Simulation summary

| compound | space group | case | theory | remark | surface energy γ [J m⁻²] | measured |
|---|---|---|---|---|---|---|
| CoNiAl2 intermetallic | #4 | (001) surface plane, 4.6-Å-thick slab | MEAM (force field) | doubtful | 1.34 | - |
| TiNiGeV(100) slab | #31 | 6.3-Å-thick slab | PET-OMat-S (machine-learned potential) | - | 1.69 | - |
| zirconium molybdenum phosphide (ZrMoP2) | #44 | (010) surface plane, 5.1-Å-thick slab | PET-OMat-S (machine-learned potential) | - | 2.03 | - |
| Ga2NAs | C2/m | (110) surface, 6.8 Å film | PET-MAD-S 1.6 (machine-learned potential) | - | 0.97 | - |
| niobium gallium carbide (NbGaC2) | #164 | (11-20) surface plane, 3.5-Å-thick slab | PET-MAD-S 1.6 (machine-learned potential) | - | 1.80 | - |
| tantalum phosphide (TaP) | #109 | (110) surface plane, 8.2-Å-thick slab | PET-MAD-S 1.6+D3(BJ) (machine-learned potential) | - | 2.75 | - |
| alpha-SnS(010) slab | #62 | 8.0-Å-thick slab | SevenNet-0 (machine-learned potential) | - | 0.24 | - |
| indium gallium selenide (InGaSe2) | #123 | (110) surface plane, 5.8-Å-thick slab | GGA-PBE | - | 0.13 | - |
| Na2S | Fm-3m | (110) surface, 15.8 Å film | GGA-PBE | doubtful: it includes the strain energy of another functional's geometry | 0.40 | - |
| Pd2GeSi(100) slab | #31 | 3.5-Å-thick slab | PET-OMat-S (machine-learned potential) | - | 0.99 | - |
| niobium arsenide (NbAs) | #109 | (100) surface plane, 6.9-Å-thick slab | GGA-PBE | - | 2.17 | - |
| Hf3Sb2S3(10-10) slab | #189 | 18.8-Å-thick slab | MACE-MPA-0 (machine-learned potential) | - | 1.19 | - |
| alpha-Ta2C(10-10) slab | #164 | 13.4-Å-thick slab | PET-OMat-S (machine-learned potential) | - | 3.24 | - |
| β-NaFeO2-type MgSiN2(100) slab | - | 10.6-Å-thick slab | AM05 | doubtful: it includes the strain energy of another functional's geometry | 2.07 | - |
| NiAl intermetallic | #198 | (001) surface plane, 6.9-Å-thick slab | GGA-PBE | - | 1.78 | - |
| Bi-I(11-20) slab | - | 6.9-Å-thick slab | GGA-PBE | - | 0.37 | Bi (phase not stated): mean surface energy 0.501 J/m² (509 to 518 K) |